First-principles data

orthorhombic FePt6Ni5 [Cmmm]
functional: DFT-r2SCAN
D(E) averaged from about 0.4 eV below to about 0.4 eV above EF: 0.874 states/eV per atom
spin polarization near the Fermi level: -57.04 %
largest local magnetic moment (spin contribution): 3.426 μ_B

orthorhombic Ge3C2 [Imm2], H_i (q = 0) defect, periodic cell with 30 atoms
functional: DFT-PBEsol
remark: doubtful: it relaxed to a cell whose proportions differ from the given one's by over 8%
D(E) averaged from about 0.4 eV below to about 0.4 eV above EF: 0.065 states/eV per atom

monoclinic W3Pt11 [Pm]
functional: rMS-RPBEl
D(E) averaged from about 0.4 eV below to about 0.4 eV above EF: 0.703 states/eV per atom

Hf3TiAl8 [R3m]
functional: r2SCAN+SOC
D(E) averaged from about 0.4 eV below to about 0.4 eV above EF: 0.353 states/eV per atom

tetragonal V5Se4 [I4/m], Si_V defect (12-fold site), 1-in-15 replacement
functional: DFT-PBEsol
D(E) averaged from about 0.4 eV below to about 0.4 eV above EF: 0.851 states/eV per atom

triclinic Ga7N3Sb3As [P1]
functional: DFT-PBEsol
D(E) averaged from about 0.4 eV below to about 0.4 eV above EF: 0.132 states/eV per atom
E_mix (ref. Ga7N3As4 and Ga7N3Sb4, both R3): 11.76 meV atom⁻¹

A15 Mo3Ge, Ta_Ge defect, 1-in-8 replacement
functional: DFT-HSE06
D(E) averaged from about 0.4 eV below to about 0.4 eV above EF: 0.428 states/eV per atom

Ru4Co7Ni [P3m1], Cu substituting for Ru (site 3 of 4), 6.25% Cu
functional: DFT-r2SCAN
D(E) averaged from about 0.4 eV below to about 0.4 eV above EF: 0.965 states/eV per atom
spin polarization near the Fermi level: -25.05 %
M_tot per cell: 53.96 μ_B
largest local magnetic moment (spin contribution): 1.977 μ_B

triclinic MoWIn2O8 [P-1]
functional: r2SCAN-L
D(E) averaged from about 0.4 eV below to about 0.4 eV above EF: 0.158 states/eV per atom
spin polarization near the Fermi level: 56.37 %
largest local magnetic moment (spin contribution): 1.535 μ_B

orthorhombic NbW3S6Se2 [Imm2], Sb_Se defect, 1-in-4 replacement
functional: rVV10
D(E) averaged from about 0.4 eV below to about 0.4 eV above EF: 0.424 states/eV per atom

trigonal Y3IrPtAgIn3 [P3]
functional: DFT-HSE06
D(E) averaged from about 0.4 eV below to about 0.4 eV above EF: 0.450 states/eV per atom

tetragonal La2MnIr4As3 [P-4m2]
functional: DFT-PBEsol
remark: not the ground state
D(E) averaged from about 0.4 eV below to about 0.4 eV above EF: 0.581 states/eV per atom
spin polarization near the Fermi level: 3.98 %
largest local magnetic moment (spin contribution): 2.223 μ_B

tetragonal TiNbAl6 [P4/mmm]
functional: DFT-r2SCAN
D(E) averaged from about 0.4 eV below to about 0.4 eV above EF: 0.529 states/eV per atom
E_mix (ref. TiAl3 and NbAl3, both Pm-3m): 0.724 meV atom⁻¹

trigonal Ta10Ga6C [P-31m], V_Ta (q = 0) defect (site 2 of 3), periodic cell with 34 atoms
functional: DFT-PBEsol
D(E) averaged from about 0.4 eV below to about 0.4 eV above EF: 0.481 states/eV per atom

orthorhombic Mg3La4 [Cmmm], V_Mg (q = 0) defect (site 1 of 2), periodic cell with 28 atoms
functional: DFT-HSE06
D(E) averaged from about 0.4 eV below to about 0.4 eV above EF: 1.078 states/eV per atom

Y3InO [P63/mmc], La substituting for Y, 16.7% La
functional: DFT-PBEsol
D(E) averaged from about 0.4 eV below to about 0.4 eV above EF: 0.823 states/eV per atom